crystal	method	remark	log10 of the desorption rate constant in s⁻¹ (200 °C)	log10 of the desorption rate constant in s⁻¹ (300 °C)	log10 of the desorption rate constant in s⁻¹ (400 °C)
HF adsorbed on θ-CuAl2(101) (Al/Cu-terminated)	detailed balance with unit sticking on r2SCAN+rVV10//rev-vdW-DF2	the same calculation in rev-vdW-DF2 missed its lab check on binding energies	11.5	11.9	12.1